DFT results

Within PBE, the (10-10) surface of TaSiC2 in P63mc (5.6 Å film) is found to have a work function of 4.20 eV.

Within HSEsol, TiSnSi2O8 in P3m1 is found to have a computed band gap of 5.16 eV.

A 2D sheet of SnCuO$_{2}$ in P4mm (layer count 4) was studied in PBE+D3(BJ), where its cleavage energy equals 0.40 J/m².

Within PBE, a 2D sheet of β-gallium telluride (1 ML) (remark: doubtful: it includes the strain energy of another functional's geometry) is found to have an energy of formation of -0.35 eV per atom.

The (101) facet of FeCu$_{4}$Al$_{5}$ in P4/mmm (5.7 Å slab) was studied in PBEsol (remark: doubtful), where its work function equals 4.29 eV.

Within HSE06, a neutral bromine vacancy defect (site 2 of 3) in cesium tetrabromoaluminate in Pnma (cell size N$_{atoms}$ = 24) is found to have a computed widest gap near the Fermi level of 2.412 eV, a computed gap between filled and empty levels of 2.060 eV, a net spin moment of the cell of 1 μB and a largest spin moment on one atom of 0.225 μB.

TiPtSi$_{2}$ in Pmn2$_{1}$ was studied in PBE, where its volume equals 15.5 Å³ per atom.

Neutral interstitial oxygen in GeBi$_{3}$SbTe$_{7}$ in P3m1 (cell size N$_{atoms}$ = 36) was studied in LDA, where its computed widest gap near the Fermi level equals 0.372 eV and its computed gap between filled and empty levels equals 0.372 eV.

Sc$_{3}$Ta$_{3}$AlGaN$_{2}$ in Amm2 was studied in rSCAN, where its density of states within about 0.4 eV of the Fermi level equals 0.476 states/eV per atom.

Hf2ZrCN2 in I4mm was studied in PBEsol, where its bulk modulus equals 272 GPa.

A sheet of MoW2SeS5 was studied in PBE (remark: doubtful), where its ionization potential equals 5.47 eV.

Oxygen on the boron site in perovskite-type LaRh$_{3}$B (doped with 25% oxygen) was studied in PBEsol (remark: doubtful), where its density of states within about 0.4 eV of the Fermi level equals 0.698 states/eV per atom.

Ti$_{2}$NbRu$_{3}$ in Cmmm was studied in PET-OMAD-S (machine-learned potential), where its elastic Debye temperature equals 413.4 K.

Within PBE, the (11-20) facet of ZrTi$_{2}$NbN$_{4}$ in R3m (7.7 Å slab) is found to have a work function of 3.09 eV.

A neutral tellurium-on-selenium antisite defect (site 3 of 3) in In$_{2}$Ga$_{2}$Se$_{3}$Te in R3m (32-atom simulation cell, with respect to the elemental phases) was studied in r²SCAN+rVV10, where its defect formation energy equals 0.38 eV.

Within PBE, La$_{2}$Au$_{6}$SnSiAl$_{2}$ in C2/m is found to have a density of states within about 0.4 eV of the Fermi level of 0.387 states/eV per atom.